| crystal | system | method | remark | result |
|---|---|---|---|---|
| gaseous Mo(O)Et | name: ethyloxomolybdenum | binary-encounter-Bethe (BEB) theory on G0W0 levels//ωB97X-D3(BJ) | not checked against measurements | peak electron-impact total ionization cross section (TICS) 13.5 Å²; E(σ$_{max}$) for electron-impact ionization 74 eV |
| gaseous BMe(NH2)2 | name: diamino(methyl)borane | binary-encounter-Bethe (BEB) theory on G0W0 levels//ωB97X-D3(BJ) | this method missed its lab check | peak electron-impact total ionization cross section (TICS) 10.8 Å² |